First-principles data

tetragonal AlCd2AgO4 [I-42m], Zn_{Cd}, 1-in-8 replacement by r2SCAN+D3(BJ)+SOC -> substitution energy E_sub -0.8 eV
rhombohedral CuRuCa2O6 [R3] by WC (remark: doubtful: it includes the strain energy of another functional's geometry) -> formation energy from the elements -1.7 eV/atom